Compound  Symmetry  Functional  Mean atomic volume [Å³/atom]
Nb3WB4  No. 8  MS-PBEl  11.1